crystal  space group  functional  remark  result
Ba3Ag2Sn2  No. 12  DFT (r2SCAN)  -  shear modulus μ 14.1 GPa; tensile modulus 36.7 GPa; negative ratio of transverse to axial strain 0.30; theoretical density 5.75 g/cc; incompressibility K 30.4 GPa; universal anisotropy index (5G_V/GR + KV/KR − 6) 0.50
LaSc2Co  No. 123  DFT (r2SCAN)  -  number of 3d electrons per cobalt atom in filled states 7.8; centre of gravity of the occupied Co 3d states with respect to the Fermi energy -2.08 eV
Rb2Ta3Cl9  C2/m  r2SCAN+rVV10  -  mean atomic volume 26.0 Å³/atom
CdMoO2(PO4)  No. 14  r2SCAN+U  -  average QTAIM atomic volume of Cd 15.0 Å^3; average QTAIM atomic volume of Mo 9.8 Å^3; average QTAIM atomic volume of P 2.8 Å^3; average QTAIM atomic volume of O 14.7 Å^3
Sc2AuAl3  No. 166  DFT (r2SCAN)  -  DOS at the Fermi level 0.61 per eV per atom
Ca3Rh2In3  No. 189  DFT (r2SCAN)  -  DOS at the Fermi level 0.57 per eV per atom
CePdIn2  Cmcm  DFT (r2SCAN)  -  number of 5s electrons per indium atom in filled states 1.1; centre of gravity of the occupied In 5s states with respect to the Fermi energy -5.86 eV; number of 5p electrons per indium atom in filled states 2.1; centre of gravity of the occupied In 5p states with respect to the Fermi energy -2.57 eV
MnP3O9  No. 9  hybrid DFT (HSE06)  -  calculated band gap 3.23 eV
ordered W0.5Mo0.5Te2  No. 35  r2SCAN+rVV10  elastically unstable  stiffness matrix element C11 130 GPa; stiffness matrix element C12 16.3 GPa; stiffness matrix element C13 29.4 GPa; stiffness matrix element C22 37.4 GPa; stiffness matrix element C23 7.0 GPa; stiffness matrix element C33 130 GPa
V15Ru  No. 221  DFT (r2SCAN)  -  nearest-neighbour V–V distance 2.58 Å; V–Ru nearest-neighbor distance 2.59 Å
TiTa5C6  No. 12  DFT (r2SCAN)  -  unscreened Drude ħω_p 7.20 eV; minimum Drude plasma frequency over polarization directions 6.99 eV; lowest bulk plasmon energy 23.97 eV; plasmonic quality factor −ε1/ε2 at 633 nm 0.63; total solar absorptance of an opaque surface 36 %; light transmittance τv of a 10 nm layer 49 %
Li2ScInS4  No. 10  r2SCAN shifted to the HSE06 gap  -  static refractive index n(0) 2.48; electronic contribution to the dielectric constant 6.14; RI at 589 nm 2.65; long-wavelength birefringence 0.126; birefringence Δn at 589 nm 0.180; photon energy hν at the 1 per micron onset of direct absorption 2.88 eV
ZnAlF5·2H2O  No. 74  DFT (r2SCAN)  -  average QTAIM atomic volume of Zn 8.5 Å^3; average QTAIM atomic volume of Al 3.0 Å^3; average QTAIM atomic volume of O 16.8 Å^3; average QTAIM atomic volume of H 1.7 Å^3; average QTAIM atomic volume of F 13.4 Å^3
Au3GaAl  No. 59  DFT (r2SCAN)  -  ρλ along the worst axis 17.8 ×10⁻¹⁶ Ω m²
Tb(CH3ON)2(HCO2)3  No. 5  r2SCAN shifted to the HSE06 gap  -  refractive index at 589 nm for light polarized at 24° to a 1.59; principal index of refraction at λ = 589 nm with vibration direction 43° from c 1.63; b-axis refractive index at 589 nm 1.63
Ca3MoO6  C2/m  DFT (r2SCAN)  -  mean atomic volume 13.0 Å³/atom
Y2CuSe  No. 63  DFT (r2SCAN)  -  reflectance dip wavelength 440 nm; R at the reflectance dip 25 %
Mg3TaPt4  No. 123  DFT (r2SCAN)  -  mean Bader charge on magnesium atoms 1.61 e; mean Bader charge on tantalum atoms 1.33 e; mean Bader charge on platinum atoms -1.54 e
RuPt2Au  No. 166  DFT (r2SCAN)  -  shear modulus μ 70.6 GPa; tensile modulus 193 GPa; negative ratio of transverse to axial strain 0.37; theoretical density 18.6 g/cc; incompressibility K 238 GPa; universal anisotropy index (5G_V/GR + KV/KR − 6) 0.74
La2Co2Si2C  No. 12  DFT (r2SCAN)  -  net magnetization 0.00 μB/atom
Sr4In3  No. 148  DFT (r2SCAN)  metallic, and in good metals electrons carry most of the heat  K/G 1.68; longitudinal sound velocity 3.25 km s⁻¹; vt 1.87 km s⁻¹; Debye-averaged speed of sound 2.08 km s⁻¹; Debye characteristic temperature 189 K; minimum phonon thermal conductivity 0.36 W/m-K
Sc5Mn  C2/m  DFT (r2SCAN)  -  average QTAIM atomic volume of Sc 20.1 Å^3; average QTAIM atomic volume of Mn 35.3 Å^3
Eu2Sc2Sn2O  No. 139  DFT (r2SCAN)  -  imaginary part of the dielectric constant due to interband transitions at 0.5 eV 31; imaginary part of the dielectric constant due to interband transitions at 0.75 eV 19; imaginary part of the dielectric constant due to interband transitions at 1 eV 15; imaginary part of the dielectric constant due to interband transitions at 1.25 eV 15; imaginary part of the dielectric constant due to interband transitions at 1.5 eV 14; imaginary part of the dielectric constant due to interband transitions at 2 eV 12
Mg2Rh4Zn2B  I4/mmm  DFT (r2SCAN)  -  imaginary part of the dielectric constant due to interband transitions at 0.5 eV 92; imaginary part of the dielectric constant due to interband transitions at 0.75 eV 47; imaginary part of the dielectric constant due to interband transitions at 1 eV 37; imaginary part of the dielectric constant due to interband transitions at 1.25 eV 26; imaginary part of the dielectric constant due to interband transitions at 1.5 eV 19; imaginary part of the dielectric constant due to interband transitions at 2 eV 11